{"compound": "the reaction BH3* + Cl* → BH2* + HCl* on W(110)", "method": "harmonic transition-state theory on RPBE//rev-vdW-DF2", "log10 of the forward reaction rate per site in s⁻¹ at unit coverages and 200 °C": -6.6, "log10 of the forward reaction rate per site in s⁻¹ at unit coverages and 300 °C": -2.7, "log10 of the forward reaction rate per site in s⁻¹ at unit coverages and 400 °C": 0.0, "log₁₀(k_−1/s⁻¹), reverse step, per site with θ = 1 for each reacting adsorbate, T = 300 °C": 11.4}
{"compound": "(0001) surface of β-Si3N4 with OH and NH coverages of 6.0 and 6.0 nm⁻²", "system": "N atom (in C8H25N4Ti; bonded to H, 2 C and Ti; donating an H bond to O) of reacted Ti(NMe2)4 (turned into C8H25N4Ti (with H from the slab, on O)), coverage 0.67 per nm²", "method": "r2SCAN+rVV10", "remark": "the surface is metastable, as it has a lower form; other products may be lower", "bond distance R(N–H) [Å]": 1.02, "min. N-C bond distance [Å]": 1.47, "largest bonded N–C distance [Å]": 1.48, "bond distance R(N–Ti) [Å]": 2.23, "donated H-bond length (H···O) [Å]": 2.30, "height above the topmost non-hydrogen atom of the adsorbate-free surface [Å]": 2.1}